Computed values

| crystal | symmetry | system | theory | remark | result |
|---|---|---|---|---|---|
| the reaction SiHF3* → SiF3* + H* on Mo(321) | - | - | r2SCAN+rVV10//rev-vdW-DF2 | not checked against measurements | reaction energy with each species adsorbed separately -2.00 eV |
| a free-standing (-111) film of 8 cation layers cut from monoclinic (P21/c) ZrO2 | - | bare | one-shot HSE06 on r2SCAN+rVV10 orbitals and geometries | this method missed its lab check; the k-mesh can miss a band edge | ionisation energy I from bulk Ev (mean of top and bottom faces) 7.90 eV |
| amorphous indium gallium zinc oxide with an atomic ratio of In:Ga:Zn = 1:1:2 | - | O atom (of a hydroxyl; neighbours Ga at 1.95 Å (which has 4 O), Zn at 2.01 Å (4 O), In at 2.35 Å (5 O); H at 0.981 Å; 0.98 Å from the defect) at interstitial H (charge +1; as a hydroxyl; nearest metals Ga at 2.5 Å, Zn at 2.6 Å, Zn at 2.6 Å, Ga at 2.7 Å and In at 2.7 Å) | HSE06 ΔSCF on r2SCAN geometries | a learned potential made the glass; without the cell's charged background, about 0.2 eV higher per unit of positive charge | EB(O 1s) − ⟨EB(O 1s, defect-free film)⟩ 1.83 eV |
| α-cristobalite SiO2(101) with 4.9 single silanols per nm² | - | etch step (*O)3Si(OCH3) + HF(g) → (*O)3SiF + CH3OH(g) (HF replacing OCH3), 1.63 nm² cell | RPBE//r2SCAN+rVV10 | r2SCAN+rVV10 missed its lab check on barriers | reaction barrier measured from the adsorbed initial state 1.37 eV; E(TS) − E(separated reactants) 0.94 eV; transition-state energy relative to the adsorbed products 1.72 eV |
| halite-structured Al0.67Sc0.33N with a cation-site Zn occupancy of 12.5% and compensating nitrogen vacancies making up 4.17% of the N sublattice | - | zero external stress, random alloy modelled by one Al26Sc16Zn6N46 SQS | r2SCAN+rVV10 | - | V per cation 19.22 Å^3 |
| Ir | No. 225 | vacancy, larger supercell with 256 lattice sites | RPBE | the same calculation in r2SCAN missed its lab check on diffusion in compounds, but not in pure metals | migration energy 2.55 eV |
| gaseous TiF4(OMe2) | - | name: (dimethyl ether)tetrafluorotitanium | ωB97X-D3(BJ) | - | widest angle at titanium between Ti–F and Ti–O bonds 180 degrees |
| one nickel atom on an unsupported GaSe monolayer with one selenium vacancy on the upper side | - | - | RPBE on r2SCAN+rVV10 geometries | not checked against measurements; a trap on the path costs more to leave; from below, a trap on the path costs more to leave | energy barrier for penetration through the sheet from above, measured from the landing site 1.30 eV; permeation barrier through the sheet from the lower side, relative to the adsorption site where the atom lands 0.21 eV |
| gaseous AsH2(tBu) | - | name: (tert-butyl)arsine | B2GP-PLYP-D3(BJ)//ωB97X-D3(BJ) | - | IE_v 9.05 eV; adiabatic ionization energy 8.46 eV |
| elementary step *Co(tmeda)Cl2 + *AlI2 → *Co(tmeda)Cl + *AlClI2 on CoAl(110) (Al/Co-terminated) | - | tmeda: tetramethylethylenediamine | harmonic transition-state theory on rev-vdW-DF2 | this method missed its lab check on barriers; an adsorbate has partly split; the barrier may be far too high, as the path may not begin at the reactant's lowest pose; further bonds break past the saddle | log₁₀(k_−1/s⁻¹), reverse step, per site with θ = 1 for each reacting adsorbate, T = 300 °C -6.0 |
| reaction CoCp(CO)2(g) + 2 SiH4(g) → CoSi2(s) + CpH(g) + 2 CO(g) + 7/2 H2(g) | - | - | rev-vdW-DF2 | this method missed its lab check, putting depositions too far uphill | reaction energy (electronic) -0.04 eV; Gibbs reaction energy at 200 °C, all gases at 1 bar each -2.21 eV; Gibbs reaction energy at 300 °C, all gases at 1 bar each -2.62 eV; Gibbs reaction energy at 400 °C, all gases at 1 bar each -3.04 eV |
| gas-phase reaction ZnH(NHtBu) → ZnH(NH2) + Me2C=CH2 | - | - | r2SCAN-D4//PBE0-D3(BJ) | not checked against measurements | enthalpy change of the reaction at 298 K 62.3 kJ mol⁻¹ |
| non-crystalline InGaZnO4 formed by cooling at 270 kelvin per picosecond | - | O atom (bonded to 2 In and 2 Zn; 3.74 Å from the defect) at interstitial H (charge -1; as a hydroxyl; nearest metals Ga at 2.5 Å, Zn at 2.6 Å, Zn at 2.7 Å, In at 2.7 Å and Zn at 2.8 Å) | HSE06 on r2SCAN geometries | such values missed their lab check; a learned potential made the glass; it may ionize in a larger cell; metals trap two of the electrons, and in HSE06 such forms are almost never as stable as charge +1; includes a lasting rearrangement of the glass | ¹⁷O quadrupole coupling C_Q (eQV_zz/h) 2.88 MHz |
| clean Au(111) | - | ordered monolayer of the carboxylic acid C5H10O2 (R-COOH → RCOO* + ½ H2, R = butyl), 4.58 molecules per square nanometre, with 1 in the computational cell | BEEF-vdW on rev-vdW-DF2 geometries | not checked against measurements; without the herringbone reconstruction | reaction energy per molecule relative to the uncoated surface and gas-phase molecules (negative = favorable) 0.27 eV; bare-substrate work function 5.34 eV |
| HF-mediated Si–O bond scission in the SiO2 model cluster SiF3-OSi(OH)2F in water | - | associative pathway, 3 additional explicit waters, etchant concentration 1 mol/L | PBE0-D3(BJ)/SMD//B3LYP-D4 | this method missed its lab check | activation free energy at 25 °C (largest rise from the reactants or any earlier minimum) 25.5 kJ mol⁻¹; log10 of the per-bond transition state theory rate in s⁻¹ at 25 °C in 1 M etchant 8.3 |
| the gas-phase dissociative ionization e⁻ + RuCpMe(CO)2 → RuCp(CO)2⁺ + CH3 + 2 e⁻ | - | - | ωB97M-V//ωB97X-D3(BJ) | not checked against measurements | 0 K thermochemical threshold energy 9.11 eV |
| gas-phase DEA reaction SeH(SiH3) + e⁻ → Se(SiH3)⁻ + H | - | - | PBE0-D3(BJ)//ωB97X-D3(BJ) | not checked against measurements | 0 K thermochemical threshold energy 0.57 eV |
| OH-terminated amorphous TiO2 (4.1 OH nm⁻²) | - | reaction OH* + BuSH → SBu* + H2O (BuSH = butanethiol), A = 1.46 nm² per cell | r2SCAN+rVV10 | one patch of a glass that a learned potential made | newly formed Ti-S bond length in the product 2.64 Å |
| SiH3SiHSiH3 adsorbed on Mo/Si-terminated tetragonal MoSi2(110) | - | - | RPBE//rev-vdW-DF2 | the same calculation in rev-vdW-DF2 missed its lab check; an adsorbate has partly split; some starts fell apart, so it may be short-lived | formation energy (reference species: SiH4(g), H2(g)) -1.58 eV |
| β-Si3N4 | - | antimony at the silicon position, BTE-RTA, T = 300 K, n_def = 1 × 10^20 cm^-3, charge q = -1, Sb relaxed into a vacancy–Sb_i-like complex, phonon–electron scattering omitted | PBEsol (partly with r2SCAN force constants) + T-matrix and Boltzmann transport | the same calculation in r2SCAN missed its lab check on dopants that give free carriers; the defect's scattering is probably a little low; this method makes the pure crystal's conductivity far too high | frequency at which the cumulative κL reaches 50% of its total 3.7 THz; MFP at the 50% point of the phonon thermal conductivity accumulation function 68 nm |
| HfN | No. 225 | - | r2SCAN | - | unrelaxed bulk modulus (homogeneous strain, fixed internal coordinates) 291 GPa |
| Ti/1H-WSe2 free-standing monolayer with a four-Se vacancy cluster made of two adjacent empty columns (one Ti atom) | - | activated state for permeation through the membrane | r2SCAN+rVV10 | - | sheet deformation energy 2.88 eV |
| AlF adsorbed on Al/Rh-terminated RhAl(110) | - | in-plane cell area 1.01 nm² | rev-vdW-DF2 | not checked against measurements | E_ads per adsorbate at 11.9 nm⁻² (average, negative = bound) -2.44 eV |
| VSi2 | No. 180 | off-center F on the V site | RPBE + defect scattering theory | not checked against measurements; only the initial slope, as a whole at.% may add far less; another form has nearly the same energy | direction-averaged residual resistivity per atomic percent in the dilute limit 75.1 μΩ cm per at.% |